Simulation summary

[r2SCAN with spin-orbit coupling, self-consistent] FeCo₅Ga₂ (space group P4/mmm): magnetic anisotropy constant K (r²SCAN, self-consistent) = -0.51 MJ/m³, self-consistent r2SCAN magnetic anisotropy energy per magnetic atom = -0.0485 meV
[r2SCAN+U] Bi2VO5 (space group Ama2): formation enthalpy = -1.7 eV atom⁻¹